Computed values

Formula & System & Theory & Remark & Log10 of the uptake rate on H-terminated SiGe over that on SiO2 (400 °C) & Log10 of the uptake rate on H-terminated SiGe over that on SiO2 (500 °C) & Log10 of the uptake rate on H-terminated SiGe over that on SiO2 (600 °C) \\
\hline
Si0.5Ge0.5(100)-(2×1), with one H on each dimer atom versus amorphous SiO2 with 4.1 OH per nm² & initial uptake of Ge2H6 with no inhibitor, P_prec = 10 Pa & transition-state theory on ωB97M-V//r2SCAN+rVV10 (no better than guessing on published processes) & r2SCAN+rVV10 missed its lab check on sticking probabilities; first steps on ideal surfaces, not a film's selectivity; one patch of a glass that a learned potential made; the slab has a lower form; this approach missed its lab check on selectivity & -2.5 & -2.0 & -1.9 \\